GdPd2Si (Pnma) by SevenNet-0 (machine-learned potential) → volume per atom 18 Å^3/atom